First-principles data

Task: estimate the AFQMC on cohesion (with the RPA's size correction) result for trigonal LiKSO₄.
Answer: auxiliary-field QMC cohesive energy E_coh 4.42 eV per atom and fraction of the cohesive energy due to electron correlation 41 %